Calculations on an intermediate of the gas-phase ligand exchange Mo(N(CH3)2)4 + AlH3 → MoH(N(CH3)2)3 + AlH2(N(CH3)2) (2S+1 = 1, both reactant-side and product-side bonds present) with ωB97X-V yield a d(Mo–Al) of the additional bond between the reactants of 2.88 Å, a Mayer bond order of the extra molybdenum–aluminum bond connecting the two reactant fragments of 0.21 and a q_Hirshfeld (first reactant fragment) of 0.19 e.